| Crystal | Space group | System | Theory | Remark | Highest zone-center phonon frequency [cm⁻¹] |
|---|---|---|---|---|---|
| KRb3Pd2H4 | Amm2 | -0.8% uniaxial strain along [010] | PBEsol | without LO-TO splitting | 1700 |
| CuF3 | C2/m | -1.6% (001) biaxial strain | PET-OMat-S+D3(BJ) (machine-learned potential) | without LO-TO splitting | 497 |
| PS | C2/c | - | HSE06+D3 | without LO-TO splitting | 491 |
| YCu2Al3 | P6/mmm | [0001], [11-20] shear strain component = +4.5% | r2SCAN | without LO-TO splitting | 472 |
| Ag6TeS6 | R-3m | - | SevenNet-0 (machine-learned potential) | without LO-TO splitting | 297 |
| Ti3N2 | R-3m | on the lattice of Hf3N2 | PBEsol | without LO-TO splitting | 468 |
| chalcopyrite AgInS2 | I-42d | +1% uniaxial strain parallel to [100] | SevenNet-0 (machine-learned potential) | without LO-TO splitting | 291 |
| Cd4S3Se | Cm | - | PET-OMat-S (machine-learned potential) | without LO-TO splitting | 271 |
| GaAl3As2PSb | Pm | +1% biaxial strain parallel to (001), zero out-of-plane strain | PET-OMAD-S (machine-learned potential) | without LO-TO splitting | 391 |
| Tl2ZrCl4IBr | Cm | +4.5% biaxial strain in the (001) plane | PBEsol | without LO-TO splitting | 298 |
| NbRuRhCu | Pmmm | keeping the NbRuNiCu lattice | MACE-MPA-0 (machine-learned potential) | without LO-TO splitting | 266 |
| Na2CaO2 | P-3m1 | - | WC | without LO-TO splitting | 407 |
| Cu2Zn4GeSi | P-6m2 | - | MACE-MPA-0 (machine-learned potential) | without LO-TO splitting | 270 |
| Ca3NBi | P6_3/mmc | keeping the Ca3NSb lattice | r2SCAN | without LO-TO splitting | 615 |
| Ni2In3 | P-3m1 | - | r2SCAN | without LO-TO splitting | 208 |
| Si4C3Ge | P-43m | at 1.5 GPa | PBEsol | without LO-TO splitting | 657 |